When Bi3AsTe3 (space group #11) is calculated with HSE06 + SOC, the intrinsic charge-carrier density (ni, 300 K) is 3.2e+19 cm⁻³, the intrinsic charge-carrier density (ni, 600 K) is 8.9e+19 cm⁻³ and the intrinsic charge-carrier density (ni, 900 K) is 1.8e+20 cm⁻³.
When HgAs2 (space group #164) is calculated with r2SCAN + SOC (remark: The undoped crystal's own electrons and holes change the coefficient by 10 μV/K or more up to 10¹⁸ per cm³ at 300 K, up to 10¹⁹ at 600 K and up to 10²⁰ at 900 K, and the second set's often at heavier doping and lower temperature too. Those values, of which some even have their sign reversed, hang on the gap, and on giving electrons and holes the same relaxation time. r2SCAN usually makes a gap too narrow. HSE06 gives these bands a gap of 0.26 eV), the intrinsic charge-carrier density (ni, 300 K) is 5e+17 cm⁻³, the intrinsic charge-carrier density (ni, 600 K) is 8e+18 cm⁻³ and the intrinsic charge-carrier density (ni, 900 K) is 2.7e+19 cm⁻³.
We ran HSE06 + SOC on ordered Bi2Te0.5S2.5 (space group #12) and found that its intrinsic charge-carrier density (ni, 300 K) is 1.4e+16 cm⁻³, its intrinsic charge-carrier density (ni, 600 K) is 1.7e+18 cm⁻³ and its intrinsic charge-carrier density (ni, 900 K) is 1.1e+19 cm⁻³.
When Rb2SiAs2 (space group Ibam) is calculated with HSE06 + SOC, the intrinsic charge-carrier density (ni, 900 K) is 4e+15 cm⁻³.
We ran r2SCAN + SOC on β-LiAsSe2 (remark: The undoped crystal's own electrons and holes change the coefficient by 10 μV/K or more up to 10¹⁹ per cm³ at 900 K, and the second set's often at heavier doping and lower temperature too. Those values, of which some even have their sign reversed, hang on the gap, and on giving electrons and holes the same relaxation time. r2SCAN usually makes a gap too narrow. HSE06 gives these bands a gap of 1.21 eV) and found that its intrinsic charge-carrier density (ni, 600 K) is 2.5e+16 cm⁻³ and its intrinsic charge-carrier density (ni, 900 K) is 9.3e+17 cm⁻³.
We ran r2SCAN + SOC on kesterite Ag2ZnGeS4 (space group #82) and found that its intrinsic charge-carrier density (ni, 900 K) is 9e+15 cm⁻³.
When Cd2Si2AsP3 (space group #5) is calculated with r2SCAN + SOC, the intrinsic charge-carrier density (ni, 900 K) is 4.3e+15 cm⁻³.
When Zr2FePdBi2 (space group #122) is calculated with HSE06 + SOC, the intrinsic charge-carrier density (ni, 600 K) is 1.5e+16 cm⁻³ and the intrinsic charge-carrier density (ni, 900 K) is 7.8e+17 cm⁻³.
When CuSi2P3 (space group #9) is calculated with r2SCAN + SOC (remark: The undoped crystal's own electrons and holes change the coefficient by 10 μV/K or more up to 10¹⁸ per cm³ at 600 K and up to 10¹⁹ at 900 K, and the second set's often at heavier doping and lower temperature too. Those values, of which some even have their sign reversed, hang on the gap, and on giving electrons and holes the same relaxation time. r2SCAN usually makes a gap too narrow. HSE06 gives these bands a gap of 0.98 eV), the intrinsic charge-carrier density (ni, 300 K) is 1.3e+15 cm⁻³, the intrinsic charge-carrier density (ni, 600 K) is 5.8e+17 cm⁻³ and the intrinsic charge-carrier density (ni, 900 K) is 6.1e+18 cm⁻³.
We ran r2SCAN + SOC on Cs3AuGe4 (space group Pmmn) (remark: The undoped crystal's own electrons and holes change the coefficient by 10 μV/K or more up to 10¹⁸ per cm³ at 900 K, and the second set's often at heavier doping and lower temperature too. Those values hang on the gap, and on giving electrons and holes the same relaxation time. r2SCAN usually makes a gap too narrow. HSE06 gives these bands a gap of 1.24 eV) and found that its intrinsic charge-carrier density (ni, 600 K) is 1.2e+16 cm⁻³ and its intrinsic charge-carrier density (ni, 900 K) is 5.4e+17 cm⁻³.
When chalcopyrite GaAs0.5P0.5 is calculated with r2SCAN + SOC, the intrinsic charge-carrier density (ni, 900 K) is 4.2e+15 cm⁻³.
When cubic silicon diphosphide is calculated with HSE06 + SOC, the intrinsic charge-carrier density (ni, 300 K) is 4.2e+20 cm⁻³, the intrinsic charge-carrier density (ni, 600 K) is 4.4e+20 cm⁻³ and the intrinsic charge-carrier density (ni, 900 K) is 4.8e+20 cm⁻³.
When Y5ScN6 (space group #12) is calculated with HSE06 + SOC, the intrinsic charge-carrier density (ni, 600 K) is 2.2e+15 cm⁻³ and the intrinsic charge-carrier density (ni, 900 K) is 1.3e+17 cm⁻³.
When K2AgSb (space group #63) is calculated with HSE06 + SOC, the intrinsic charge-carrier density (ni, 900 K) is 4.5e+15 cm⁻³.
When La2CuS4 (space group #14) is calculated with r2SCAN + SOC, the intrinsic charge-carrier density (ni, 900 K) is 7.8e+15 cm⁻³.
When GaAl2As3 (space group #9) is calculated with r2SCAN + SOC, the intrinsic charge-carrier density (ni, 900 K) is 2.4e+15 cm⁻³.
We ran HSE06 + SOC on Ba4O3 (space group #215) and found that its intrinsic charge-carrier density (ni, 300 K) is 8e+15 cm⁻³, its intrinsic charge-carrier density (ni, 600 K) is 1.9e+18 cm⁻³ and its intrinsic charge-carrier density (ni, 900 K) is 1.6e+19 cm⁻³.
When YSeS (space group #71) is calculated with HSE06 + SOC, the intrinsic charge-carrier density (ni, 600 K) is 1.3e+15 cm⁻³ and the intrinsic charge-carrier density (ni, 900 K) is 1.3e+17 cm⁻³.
We ran HSE06 + SOC on ZnIn2GeN4 (space group I-42m) and found that its intrinsic charge-carrier density (ni, 900 K) is 3.3e+15 cm⁻³.
We ran HSE06 + SOC on rock-salt lead monotelluride (space group #225) and found that its intrinsic charge-carrier density (ni, 300 K) is 4.3e+16 cm⁻³, its intrinsic charge-carrier density (ni, 600 K) is 1.4e+18 cm⁻³ and its intrinsic charge-carrier density (ni, 900 K) is 7.6e+18 cm⁻³.
We ran r2SCAN + SOC on Cd2GeSiAs4 (space group #82) (remark: The undoped crystal's own electrons and holes change the coefficient by 10 μV/K or more up to 10¹⁸ per cm³ at 900 K, and the second set's often at heavier doping and lower temperature too. Those values hang on the gap, and on giving electrons and holes the same relaxation time. r2SCAN usually makes a gap too narrow. HSE06 gives these bands a gap of 1.01 eV) and found that its intrinsic charge-carrier density (ni, 600 K) is 1.3e+16 cm⁻³ and its intrinsic charge-carrier density (ni, 900 K) is 2.5e+17 cm⁻³.
We ran r2SCAN + SOC on spinel AgIn5S8 (remark: The undoped crystal's own electrons and holes change the coefficient by 10 μV/K or more up to 10¹⁹ per cm³ at 600 K and up to 10²⁰ at 900 K, and the second set's often at heavier doping and lower temperature too. Those values, of which some even have their sign reversed, hang on the gap, and on giving electrons and holes the same relaxation time. r2SCAN usually makes a gap too narrow. HSE06 gives these bands a gap of 0.95 eV) and found that its intrinsic charge-carrier density (ni, 300 K) is 6e+15 cm⁻³, its intrinsic charge-carrier density (ni, 600 K) is 1.1e+18 cm⁻³ and its intrinsic charge-carrier density (ni, 900 K) is 7e+18 cm⁻³.
We ran HSE06 on type-II clathrate Ge (space group Fd-3m) and found that its intrinsic charge-carrier density (ni, 900 K) is 1.7e+16 cm⁻³.
We ran r2SCAN + SOC on Cu4CdZnSn2S8 (space group #111) (remark: The undoped crystal's own electrons and holes change the coefficient by 10 μV/K or more up to 10¹⁹ per cm³ at 600 K and up to 10²⁰ at 900 K, and the second set's often at heavier doping and lower temperature too. Those values, of which some even have their sign reversed, hang on the gap, and on giving electrons and holes the same relaxation time. r2SCAN usually makes a gap too narrow. HSE06 gives these bands a gap of 1.13 eV) and found that its intrinsic charge-carrier density (ni, 300 K) is 1.9e+16 cm⁻³, its intrinsic charge-carrier density (ni, 600 K) is 1.2e+18 cm⁻³ and its intrinsic charge-carrier density (ni, 900 K) is 6.9e+18 cm⁻³.
We ran HSE06 + SOC on YScN2 (space group P4/mmm) and found that its intrinsic charge-carrier density (ni, 600 K) is 4.4e+15 cm⁻³ and its intrinsic charge-carrier density (ni, 900 K) is 2e+17 cm⁻³.
We ran r2SCAN + SOC on Li4Pt3Si (space group #155) (remark: The undoped crystal's own electrons and holes change the coefficient by 10 μV/K or more up to 10²¹ per cm³ at 300 K, up to 10²¹ at 600 K and up to 10²¹ at 900 K, and the second set's often at heavier doping and lower temperature too. Those values hang on the overlap, and on giving electrons and holes the same relaxation time. HSE06 gives these bands no gap) and found that its intrinsic charge-carrier density (ni, 300 K) is 1.3e+21 cm⁻³, its intrinsic charge-carrier density (ni, 600 K) is 1.4e+21 cm⁻³ and its intrinsic charge-carrier density (ni, 900 K) is 1.6e+21 cm⁻³.
When MgHgCd2Se4 (space group #121) is calculated with HSE06 + SOC, the intrinsic charge-carrier density (ni, 900 K) is 2.4e+15 cm⁻³.
When ordered CdSe0.5S0.5 (space group #122) is calculated with r2SCAN + SOC, the intrinsic charge-carrier density (ni, 900 K) is 1.4e+16 cm⁻³.
When Ti3Ni4Bi2Sb2 (space group #121) is calculated with HSE06 + SOC, the intrinsic charge-carrier density (ni, 300 K) is 2.4e+14 cm⁻³, the intrinsic charge-carrier density (ni, 600 K) is 3.2e+17 cm⁻³ and the intrinsic charge-carrier density (ni, 900 K) is 5.1e+18 cm⁻³.
We ran r2SCAN + SOC on B2 IrGa (remark: The undoped crystal's own electrons and holes change the coefficient by 10 μV/K or more up to 10²¹ per cm³ at 300 K, up to 10²¹ at 600 K and up to 10²¹ at 900 K, and the second set's often at heavier doping and lower temperature too. Those values, of which some even have their sign reversed, hang on the overlap, and on giving electrons and holes the same relaxation time) and found that its intrinsic charge-carrier density (ni, 300 K) is 2.1e+21 cm⁻³, its intrinsic charge-carrier density (ni, 600 K) is 2.2e+21 cm⁻³ and its intrinsic charge-carrier density (ni, 900 K) is 2.4e+21 cm⁻³.
When RhGa3 (space group #136) is calculated with HSE06 + SOC, the intrinsic charge-carrier density (ni, 300 K) is 5.5e+20 cm⁻³, the intrinsic charge-carrier density (ni, 600 K) is 6.1e+20 cm⁻³ and the intrinsic charge-carrier density (ni, 900 K) is 6.9e+20 cm⁻³.
When holmium tetraboride (space group #127) is calculated with r2SCAN + SOC (remark: The undoped crystal's own electrons and holes change the coefficient by 10 μV/K or more up to 10²¹ per cm³ at 300 K, up to 10²¹ at 600 K and up to 10²¹ at 900 K, and the second set's often at heavier doping and lower temperature too. Those values hang on the overlap, and on giving electrons and holes the same relaxation time. r2SCAN can close a real gap), the intrinsic charge-carrier density (ni, 300 K) is 8.6e+20 cm⁻³, the intrinsic charge-carrier density (ni, 600 K) is 9.1e+20 cm⁻³ and the intrinsic charge-carrier density (ni, 900 K) is 9.9e+20 cm⁻³.